First-principles data

- BiGaF6 in R-3, ε_biax = +1% in the (11-20) plane, all other strains zero: PBE0+SOC (remark: doubtful: the k-points may have missed a band edge, or a crossing of bands) calculated electronic band gap 6.3 eV
- SnHf3CGe3 in P3m1: WC calculated electronic band gap 0.0 eV
- Li4PoTe in P4/mmm: r²SCAN highest Gamma-point phonon wavenumber of the calculated cell 390.4 cm^-1, mixing energy relative to Li2Po and Li2Te in the Fm-3m structure 2.127 meV per atom
- MnCo2CuN in P4/mmm: GGA-PBEsol magnetic moment 0.8 Bohr magnetons per atom
- CGeSi6 in R3m: HSE (remark: doubtful: it includes the strain energy of another functional's geometry) formation energy per atom 0.2 eV/atom
- CuGeP2 in I-42d: DFT-LDA atomic volume 18 A^3/atom
- MgAgCu2 in I4/mmm: r²SCAN lattice constant a 3.870 angstrom, unit-cell edge length c 7.718 angstrom, mass density 7.447 g/cm³, mean nearest-neighbor separation 2.733 angstrom
- YTiAu2Ge2 in P3m1: MACE-MPA-0 (machine-learned potential) (remark: without LO-TO splitting) highest optical phonon frequency at Γ 207 cm^-1